Calculated properties

We ran r²SCAN + transition-state theory with a kT/h prefactor on a germanium dangling bond with two O back-bonds and one Ge back-bond near the GeO2/Ge(001) interface (model no. 2) (1.1 Å into the amorphous GeO2 from interface 1, total charge 0, reaction: Ge• + NH3 → Ge-NH2 + H) (remark: one path at one site in one model; the bonds that change differ from those named; the released atom ends up bonded, not free; a carrier stays in the bands, so the reacting atoms have another charge; not checked against measurements) and found that its base-10 logarithm of the zero-point-corrected forward rate in s⁻¹ at 125 °C is -4.3, its base-10 logarithm of the zero-point-corrected forward rate in s⁻¹ at 400 °C is 3.0, its log10(k_rev/s⁻¹) with zero-point energy correction at 125 °C is 1.2 and its log10(k_rev/s⁻¹) with zero-point energy correction at 400 °C is 6.2.
We ran HISS + transition-state theory with a kT/h prefactor on a Ge dangling bond bonded to two Si atoms and one Ge atom near the interface between SiO2 and fully relaxed Si0.75Ge0.25(001) (0.9 Å into the Si0.75Ge0.25 from interface 1, total charge 0, reaction: Ge• + HF → Ge-F + H) (remark: one path at one site in one model; the released atom ends up bonded, not free; not checked against measurements) and found that its base-10 logarithm of the zero-point-corrected forward rate in s⁻¹ at 125 °C is -4.1 and its base-10 logarithm of the zero-point-corrected forward rate in s⁻¹ at 400 °C is 3.1.